Simulation summary

SrPa2Pt3P3 (P-6m2)
functional: r2SCAN, from the Fermi surface
mean plasma frequency: 1.33 eV